Within G0W0@ωB97X-D3(BJ)//ωB97X-D3(BJ), gaseous Ag(CO) (name: carbonylsilver) (remark: not checked against measurements) is found to have an IE of occupied level 7, numbered from the top with degenerate levels merged of 35.7 eV.

Within r²SCAN on HSE06 geometries, a F–F defect pair (F_O–F_O) in C-type Y2O3 (charge -1, spin 1/2, about C1 symmetry, nucleus: Y with 4 O at 2.19 to 2.34 Å and 1 F at 2.34 Å, with the most spin) is found to have a Voronoi atomic spin population ρ of 0.197 electrons.

Within r²SCAN-D4/SMD//B3LYP-D4, the aqueous cleavage of the Si-Si bond of Si(OH)3-SiH2CH3 (a cluster model of carbon-doped silicon) by F⁻ (3 added explicit waters, c(etchant) = 1 mol/L, along the associative path) (remark: this method missed its lab check; in ωB97M-V/SMD it lies below a neighboring minimum, so is no barrier from that side) is found to have a ΔG(separated reactants → H-transfer TS3) at 25 °C of 31.2 kJ mol⁻¹.

Within r²SCAN on HSE06 geometries, a Sr–Ta defect pair (Sr_Hf–Ta_Hf) in ordered Hf0.5Zr0.5O2 (space group Pc) (polar orthorhombic phase, Hf and Zr in alternate (001) planes, charge -2, spin 1/2, about C1 symmetry, nucleus: Sr with 8 O at 2.26 to 3.08 Å, part of the defect, 3.52 Å from the atom with the most spin) (remark: the isotropic part lacks core polarization) is found to have a ⁸⁷Sr Fermi contact constant a of 0.36 MHz and a dipolar hyperfine coupling constant T of ⁸⁷Sr (A∥ = a_iso + 2T) of -0.03 MHz.

the reaction SiN(CH3)2* → N(CH3)2* + Si* on Ru/Si-terminated CsCl-type RuSi(110) precovered with 6.2 C per nm² (0.97 nm² cell) was studied in r²SCAN+rVV10//rev-vdW-DF2 (remark: the same calculation in rev-vdW-DF2 missed its lab check on clean surfaces' barriers; the surface itself rearranges; the layer rearranges into a higher form than its reference, and a lower one may exist; an adsorbed state may be short-lived; the saddle has no imaginary mode on a rigid slab; may include a further rebuilding of the surface; the barrier may be too low, as DFT didn't follow the whole path; the saddle is mainly another motion than the bond's breaking), where its activation barrier relative to the adsorbed reactant equals 1.05 eV.

the reaction MoH2Cp2(g) + 3 SiH3Cl(g) → MoSi2(s) + cyclo[CH(SiCl3)CHCHCHCH](g) + CpH(g) + 5 H2(g) was studied in ωB97M-V with measured sublimation enthalpies and rev-vdW-DF2's formation energy of the solid (remark: this method missed its lab check), where its ΔH_rxn(298 K) equals -2.48 eV.

Within hybrid DFT (HSE06), C on N's site next to Zn on Al's site in wurtzite AlN (space group P63mc) (in its lowest form at each charge) (remark: the pair may not be bound; not checked against measurements) is found to have a charge-state transition level (−/2−) referenced to the VBM of 2.94 eV, a ∂(ε(-1/-2) − E_VBM)/∂P of 8 meV/GPa and a d[EC − ε(-1/-2)]/dP of 36 meV/GPa.

Within DFT (PBEsol), a single Pt adatom on monolayer h-BN under 1.5% of biaxial tension (remark: the same calculation in r2SCAN+rVV10 missed its lab check on metal adatoms) is found to have an E_ads (vs. isolated atom, negative = bound) of -2.214 eV.

Within HSE06 on r²SCAN geometries, an O atom (bonded to 3 In and 1 Zn; 2.80 Å from the defect) at an O vacancy holding two H (charge 0; as two H on metals; the missing O was bonded to 2 In, 1 Ga and 1 Zn; nearest metals Zn at 1.7 Å, Ga at 2.0 Å, In at 2.8 Å, In at 2.8 Å and In at 3.2 Å) in amorphous InGaZnO_x (In/Ga/Zn molar ratio 3/2/1) (remark: such values missed their lab check; a learned potential made the glass; includes a lasting rearrangement of the glass; the sign means little, as η is near 1) is found to have a ¹⁷O quadrupole coupling constant (C_Q) of -1.97 MHz.

Within r²SCAN-D4//ωB97X-D3(BJ), gaseous CoCl2(AsH3) (name: (arsine)dichlorocobalt) (remark: not checked against measurements; another form is lower in this method) is found to have an AEA (anion consists of loosely bound fragments) of 2.10 eV and an anion VDE (anion is a weakly bound complex of fragments) of 2.80 eV.

Within binary-encounter-Bethe (BEB) theory on G0W0 levels//ωB97X-D3(BJ), gaseous TaCl4(OAc) (name: (acetato)tetrachlorotantalum) (remark: not checked against measurements) is found to have an electron-impact total ionization cross section (TICS) at 12 eV of 0.232 Å², an electron-impact total ionization cross section (TICS) at 15 eV of 2.88 Å², an electron-impact total ionization cross section (TICS) at 20 eV of 8.63 Å², an electron-impact total ionization cross section (TICS) at 30 eV of 16.7 Å², an electron-impact total ionization cross section (TICS) at 50 eV of 23.5 Å² and an electron-impact total ionization cross section (TICS) at 70 eV of 25.0 Å².

A Pt interstitial (Pt_i) in zircon (ZrSiO4) (μi = μi(pure element) for every species) was studied in r²SCAN with HSE06 band edges (remark: a lower state may be missing; not checked against measurements), where its defect formation energy at mid-gap equals 6.26 eV and its lowest-formation-energy charge state at midgap equals 0.00 e.

Within DD-PBE0 on r²SCAN geometries, interstitially incorporated Ir in amorphous Al2SiO5 (+1 charge state, average over supercells) (remark: not checked against measurements; a learned potential made the glass; a saddle is unconfirmed) is found to have an activation barrier for moving 10 Å from the ground-state site of 2.62 eV.

An ordered monolayer of the phosphonic acid C11H23O3P (R-PO(OH)2 → RPO3H* + H*, R = undec-10-enyl, H* on a surface anion) on adsorbate-free monoclinic HfO2(001) surface was studied in BEEF-vdW on rev-vdW-DF2 geometries (remark: not checked against measurements; the surface may rebuild to a lower form; a small difference, which magnifies errors; at one density or more, includes a rearrangement of the surface; at one density or more, protons moved, so the layer isn't quite the equation's product), where its differential reaction energy per molecule from 2.53 to 3.79 molecules/nm² (negative = favorable) equals -2.7 eV.

Within PBEsol ΔSCF on r²SCAN+rVV10 geometries, an O atom (bonded to 3 Ta of the surface; one of 4 alike) of reacted RuO4 (split into Ru (on Ta) and 4 × O (on Ta)) on bare θ-TaN(0001), ending in Ta (adsorption density 1.12 nm⁻²) (remark: its lab check passed, but had no case like this; the surface is metastable, as it has a lower form; other products may be lower) is found to have an O 1s BE (vs. EF, one-point calibration to experiment) of 530.72 eV.

a freestanding (100)-oriented cubic fluorite CeO2 (Fm-3m) film 6 cation layers thick (lateral cell dimensions optimized, as-cut areas used, no adsorbates) was studied in one-shot HSE06 on r²SCAN+rVV10 orbitals and geometries (remark: not checked against measurements; one-shot gaps come out too wide in this compound; the k-mesh can miss a band edge), where its EA (bulk band edge, mean of both faces) equals 3.85 eV.

Within PBE0-D3(BJ) on r²SCAN+rVV10 geometries, the reaction Ca-O + HF → Ca-F + H-O of one molecule with one Ca-O bond in CaMgSi2O6 in the amorphous state (one 2.36-Å bond chosen as typical, the Ca under attack bonded to 6 O, the departing O to 1 Si, 1 Mg and 1 Ca at 104° and 129° to that bond) (remark: not checked against measurements; a learned potential made the glass; other bonds change too; the search is unsure in glasses with a metal) is found to have a relative energy ΔE of the reactant complex (free gas + empty glass = 0) of -0.53 eV.

the post-reactive complex in the gas-phase abstraction reaction of Nb(CH3O)5 with OH to give Nb(CH3O)4(HCHO) and H2O (doublet spin state) was studied in r²SCAN-D4//ωB97X-D3(BJ) (remark: not checked against measurements), where its enthalpy change from the free reactants at 298 K equals -160.5 kJ mol⁻¹.

A Ga atom (bonded to 4 O; 3.80 Å from the defect) at an O vacancy (charge 0; the missing O was bonded to 2 Ga; nearest metals Ga at 1.4 Å, Ga at 1.6 Å, Ga at 2.7 Å, Ga at 3.6 Å and Ga at 3.6 Å) in Ga2O3 in the amorphous state was studied in LAK on r²SCAN geometries (remark: such values missed their lab check; a learned potential made the glass), where its ⁷¹Ga quadrupole coupling C_Q (eQV_zz/h) equals -19.0 MHz.

One triplet O2 molecule in Sc2O3 in the amorphous state was studied in r²SCAN+rVV10 (remark: not checked against measurements; a learned potential made the glass; the search can miss sites where the gas takes an electron or reacts; for the intact gas, which may also react with the glass; may be too low, as a cell with no path isn't counted; in some cells what the saddle joins is unconfirmed, or the gas is partly an ion, which semilocal DFT favours, or some of the gas's spin passes to the glass, or a lower path may be missing, or the top is approximate, as no saddle converged, or one of the path's saddles is unconfirmed, so the barrier may be too low), where its median activation energy of permeability for 4 model cells (peak of the lowest-barrier path across the glass, gas-phase reference) equals 3.81 eV, its activation energy for permeation with ZPE correction (peak of the most favourable route through the glass, measured from the free gas, median across 4 cells) equals 3.86 eV, its median percolation barrier for diffusion through 4 glass cells, each measured from its deepest site equals 2.65 eV and its E_diff incl. ZPE (top of easiest path through the glass vs. lowest site, median of 4 cells) equals 2.64 eV.

Within r²SCAN+rVV10, Os/Al(111) (single adatom) (remark: this method missed its lab check on barriers; it's partly embedded in the top layer) is found to have an adatom migration barrier for hopping in the most favorable direction of 0.369 eV and an energy barrier for the exchange mechanism with a surface atom of 0.062 eV.

Within rev-vdW-DF2 with HSE06 band edges, Fe on La's site in hexagonal La2O3 (space group P-3m1) (with the pure elements as reservoirs) (remark: not checked against measurements) is found to have a defect formation energy at mid-gap of 6.09 eV and a lowest-formation-energy charge state at midgap of 0.00 e.

A surface N atom (bonded to 2 H and Si, and to Al of the adsorbate; donating an H bond to N; 0.1 Å below the adsorbate-free surface's top heavy atom) beside intact adsorbed AlEt3 on (2×1)-reconstructed Si(100) surface with one Si–NH2 and one Si–H per dimer, all Si–NH2 on the same side of the row (adsorption density 0.85 nm⁻²) was studied in r²SCAN ΔSCF on r²SCAN+rVV10 geometries (remark: its lab check passed, but had no case like this), where its N 1s binding energy (referenced to the vacuum level of the adsorbate-free surface, calibrated to one measured line) equals 403.16 eV.

An Al–Sn defect pair (Al_C–Sn_C) in cubic diamond (C) (lowest-energy configuration for each charge state) was studied in hybrid DFT (HSE06), where its formation energy change ΔE_form at the VBM for defect charge +1 and a -1.5% hydrostatic change in cell volume equals 982 meV, its formation energy change ΔE_form at the VBM for defect charge +1 and a +1.5% hydrostatic change in cell volume equals -959 meV, its formation energy shift for q = +1 at EF = EV under -2% in-plane biaxial strain on (001), energetically preferred orientation equals 2450 meV, its formation energy shift for q = +1 at EF = EV under +2% in-plane biaxial strain on (001), energetically preferred orientation equals -1995 meV, its change in defect formation energy at -1% strain under uniaxial stress along [110] for charge state +1, most favorable orientation, Fermi level at the VBM equals 463 meV and its change in defect formation energy at +1% strain under uniaxial stress along [110] for charge state +1, most favorable orientation, Fermi level at the VBM equals -646 meV.

Within harmonic transition-state theory on RPBE//rev-vdW-DF2, the elementary step Ir(CH2CHCH2)3* → Ir(CH2CHCH2)2* + CH2CHCH2* on Ir(111) in the presence of 3.1 preadsorbed CH2CHCH2 per nm² (supercell area of 1.61 nm²) (remark: may be too fast, as any rise to the separated fragments isn't counted; the reactant is unbound in this method, so this means little) is found to have a log10 kf(200 °C) in s⁻¹ of 9.6, a log10 kf(300 °C) in s⁻¹ of 10.3 and a log10 kf(400 °C) in s⁻¹ of 10.8.

Within ωB97M-V/SMD//B3LYP-D4, hydrolysis of the Si–N bond in the SiBN cluster model SiF3-NHBH2 by H2O in aqueous solution (model with 3 extra explicit waters, reacting associatively in pure water) (remark: this method missed its lab check; ωB97M-V's Si-N barriers are far below those from measured etch rates) is found to have a ΔG‡ at 25 °C (maximum rise in G from the reactants or any prior minimum) of 52.0 kJ mol⁻¹ and a log₁₀(k_TST/s⁻¹) per bond (pure H₂O, 25 °C) of 3.7.

Au migration by the interstitial mechanism in zinc-blende GaP (space group F-43m) (path: the lowest for long-range travel, charge -1) was studied in DFT (r2SCAN) (remark: a rival form or path lies close; it may have changed its form; not checked against measurements), where its activation energy for migration in the most favorable orientation, (001) biaxial strain of -2% equals 1.075 eV.

An In atom (bonded to 5 O; 2.58 Å from the defect) at interstitial H (charge -1; as a hydroxyl; nearest metals In at 2.5 Å, In at 2.6 Å, In at 2.6 Å, In at 2.7 Å and In at 3.0 Å) in amorphous In2O3 was studied in DFT (r2SCAN) (remark: such values missed their lab check, which had only other elements; a learned potential made the glass; it may ionize in a larger cell; metals trap two of the electrons, and in HSE06 such forms are almost never as stable as charge +1; includes a lasting rearrangement of the glass), where its C_Q (e²qQ/h) of ¹¹⁵In equals 186 MHz and its ηQ equals 0.47.

Within BEEF-vdW on rev-vdW-DF2 geometries, an ordered monolayer of the thiol C7H8S (R-SH → RS* + H*, R = benzyl, H* on a surface anion) on clean TiO2 anatase (101) (3.45 molecules/nm², 2 per cell) (remark: not checked against measurements; protons moved, so the layer isn't quite the equation's product) is found to have an average reaction energy per adsorbate (uncoated surface and gas as reference, negative = favourable) of -0.77 eV.

The band of the rock of CH3 bonded to Si (mixed with the rock of CH3 bonded to Ru and Si; one mode per cell) at the reacting site before the step Cl* + SiMe3* → SiMe3Cl (earlier: SiMe3Cl dissociates at its bond to Cl) on uncovered (0001) face of ruthenium (1.0 nm² surface cell) was studied in r²SCAN+rVV10 (remark: not checked against measurements), where its infrared band strength per cell for out-of-plane polarisation equals 0.2 km/mol.

Within hybrid DFT (HSE06), La on Hf's site next to a vacancy of O in HfSiO4 (space group I41/amd) (charge +2, spin 1/2, about C1 symmetry, nucleus: O with 1 Si at 1.64 Å and 2 Hf at 2.11 to 2.26 Å, 2.68 Å from the atom with the most spin) (remark: the defect's images may have set the spin's place) is found to have a l = 1 component of the spin population in the atom's PAW sphere of 0.011 electrons.

Rh at a substitutional site (Rh_Hf) in Hf (space group P63/mmc) was studied in DFT (r2SCAN), where its Rh magnetic moment equals 0 Bohr magnetons, its V_rel equals -8.0 Å^3 and its minimum Rh-Hf distance equals 2.64 Å.